Task: estimate the DFT-PBEsol result for Cd substituting for Au in Y2Rh3Au (R-3m) (1 in 4).
Answer: density of electronic states g(E) within roughly 0.4 eV on either side of the Fermi level 0.788 states/eV per atom

Task: estimate the PET-MAD-S 1.6 (machine-learned potential) result for neutral V_Ti (4-fold site) in Ge2 Ti3 (#127) (in the germanium-rich limit, using a cell of 30 atoms).
Answer: formation enthalpy 1.51 eV

Task: estimate the DFT-PBEsol result for neutral V_Nb in Nb1 Ni1 Sn1 (#216) (pure-element reservoirs, 24-atom supercell).
Answer: formation enthalpy -1.00 eV

Q: What does r²SCAN+SOC give for BaPd5Au7 (Imm2) (remark: doubtful: it includes the strain energy of another functional's geometry)?
A: The ΔEf is -0.26 eV/atom.

Task: estimate the DFT (r2SCAN) result for Cr1 Rb1 Se2 (#164).
Answer: ΔEf -1.07 eV/atom

Task: estimate the DFT-PBEsol result for Zn_Mg (10-fold site) in Mg12 Sc1 (#139) (8.33% Zn substitution).
Answer: density of electronic states g(E) within roughly 0.4 eV on either side of the Fermi level 0.461 states/eV per atom

Q: What does DFT (r2SCAN) give for neutral V_Si (next to 5 Ge, 1 Nb, 4 Si and 4 Ti) in Ge5 Nb1 Si3 Ti3 (#3) (simulation box of 36 atoms)?
A: The average displacement of first-nearest-neighbor atoms away from the defect site is -0.026 angstrom and the largest displacement magnitude among host-lattice atoms is 0.167 angstrom.

Task: estimate the DFT (r2SCAN) result for neutral Ga_Al in Al1 Ga4 La5 (#123) (simulation box of 40 atoms).
Answer: density of electronic states g(E) within roughly 0.4 eV on either side of the Fermi level 0.559 states/eV per atom

Q: What does DFT (LDA) give for neutral V_Se (6-fold site) in a sheet of Al2 Mg2 S2 Se3 (pure-element reservoirs, 36-atom supercell) (remark: doubtful: it includes the strain energy of another functional's geometry)?
A: The formation enthalpy is 4.24 eV.

Task: estimate the DFT (r2SCAN) result for Ag3 Mg2 Rh1 Sc2 (#139).
Answer: crystal density 6.487 g cm⁻³, nearest-neighbor distance averaged over all atoms 2.832 angstrom, a-axis lattice constant 4.619 angstrom, lattice parameter c 27.12 angstrom, mean separation ⟨d⟩ between scandium and its 14 closest neighbors 3.058 angstrom and mean separation ⟨d⟩ between magnesium and its 14 closest neighbors 3.053 angstrom

Q: What does DFT-PBEsol give for neutral P_i in Cs1 Nb1 O8 P2 (#12) (simulation box of 36 atoms)?
A: The largest displacement magnitude among host-lattice atoms is 1.424 angstrom.

Task: estimate the hybrid DFT (HSE06) result for neutral Te_Se (site 1 of 3) in Pb6 S1 Se3 Te2 (#99) (simulation box of 24 atoms).
Answer: average displacement of first-nearest-neighbor atoms away from the defect site 0.027 angstrom and largest displacement magnitude among host-lattice atoms 0.133 angstrom